{"compound": "amorphous Ga2O3", "system": "Ga atom (with a share of the trapped electrons; neighbours O at 1.91, 2.03, 2.05 and 2.19 Å; nearest metal Ga at 2.51 Å; 1.6 Å from the defect) at an O vacancy (charge 0; the missing O was bonded to 3 Ga; nearest metals Ga at 1.6 Å, Ga at 1.6 Å, Ga at 2.7 Å, Ga at 3.1 Å and Ga at 3.6 Å)", "method": "r2SCAN meta-GGA", "remark": "such values missed their lab check; a learned potential made the glass", "quadrupole coupling C_Q of ⁷¹Ga [MHz]": -29.0, "field-gradient asymmetry η": 0.36}